First-principles data

Crystal & Functional & Remark & Result \\
\hline
Zn(0001)/NaF(001) & r2SCAN+rVV10 & this method failed a lab check: a work of adhesion's change between two substrates & work of separation 0.320 J/m^2; work of adhesion (capped at twice the metal surface energy) 0.325 J/m^2; contact angle 116 degrees \\
P-6m2 WC(10-10) on P-3m1 SrZn2P2(10-11) & r2SCAN+rVV10 & this method failed a lab check: work of separation & work of separation 0.969 J/m^2 \\
NbGa₃(112) [I4/mmm]/AuSn(0001) [P6₃/mmc] stack & r2SCAN+rVV10 & - & work of separation 1.83 J/m^2; d_min (film–substrate) 2.51 angstrom; CPD 0.0539 eV \\
CdP₂(100) [Pna2₁]/Si(110) [Fd3̄m] stack & r2SCAN+rVV10 & - & work of separation 1.44 J/m^2; d_min (film–substrate) 2.34 angstrom; interface dipole Δ -1.05 eV \\